Simulation summary

Formula & Symmetry & System & Theory & Remark & Result \\
\hline
Ga3AlSb4 (100) & P-43m, #215 & - & the study of adsorption in HSE06 (starting from r2SCAN's structures) & - & E_ads of CO (HSE06) -0.05 eV \\
MgSnP2 (110) & I-42d, #122 & - & the study of adsorption in HSE06 (starting from r2SCAN's structures) & - & E_ads of CO (HSE06) -0.56 eV \\
CsPaO3 & Pm-3m & (100) surface & the study of adsorption in HSE06 (starting from r2SCAN's structures) & - & E_ads of CO (HSE06) -0.24 eV \\
Bi2SeS2 & R-3m & (0001) surface & the study of adsorption in HSE06 (starting from r2SCAN+rVV10's structures) & - & E_ads of CO (HSE06) 0.01 eV \\
Mg5Te4S (100) & I-4m2, #119 & - & the study of adsorption in HSE06 (starting from r2SCAN+rVV10's structures) & - & E_ads of CO (HSE06) -0.40 eV \\
MgZn3O4 (010) & Pmn21, #31 & slab: large & the study of adsorption in HSE06 (starting from r2SCAN's structures) & - & E_ads of CO (HSE06) -0.34 eV \\
Rb2NaMoCl6 (110) & Fm-3m, #225 & - & the study of adsorption in HSE06 (starting from r2SCAN's structures) & - & E_ads of CO (HSE06) -0.17 eV \\
Y2Ni12Si7 (10-10) & P-6, #174 & - & the study of adsorption in HSE06 (starting from r2SCAN's structures) & on one of two sides that nearly tie & E_ads of CO (HSE06) -1.60 eV; HSE06 adsorption energy of H relative to that of CO 0.73 eV \\
GaAlSb2 (11-20) & R3m, #160 & - & the study of adsorption in HSE06 (starting from r2SCAN's structures) & - & E_ads of CO (HSE06) -0.53 eV \\
K3Ag3As2 (0001) & R-3m, #166 & - & the study of adsorption in HSE06 (starting from r2SCAN's structures) & - & E_ads of CO (HSE06) -0.13 eV \\
delafossite AgInO2 & R-3m & (01-12) surface & the study of adsorption in HSE06 (starting from r2SCAN's structures) & - & E_ads of CO (HSE06) -0.16 eV \\
Ca4Au3Ga (001) & Pmm2, #25 & - & the study of adsorption in HSE06 (starting from r2SCAN's structures) & - & E_ads of CO (HSE06) -0.67 eV \\
Cu2BeGeTe4 (100) & I-4, #82 & - & the study of adsorption in HSE06 (starting from r2SCAN's structures) & - & E_ads of CO (HSE06) -0.85 eV \\
Mg2CdTe3 (010) & Cc, #9 & - & the study of adsorption in HSE06 (starting from r2SCAN+rVV10's structures) & - & E_ads of CO (HSE06) -0.37 eV \\
InGa3As4 (100) & P-43m, #215 & - & the study of adsorption in HSE06 (starting from r2SCAN's structures) & - & E_ads of CO (HSE06) -0.05 eV \\